Task: estimate the HSE06+D3(BJ) result for the (11-20) surface of Al4P3As (R3m) (9.8 Å film).
Answer: ionization potential 6.04 eV

Q: What does PW91 give for the (001) face of Co2SbAsS2 (P21, no. 4) (5.7 Å film)?
A: The ionization potential is 4.55 eV.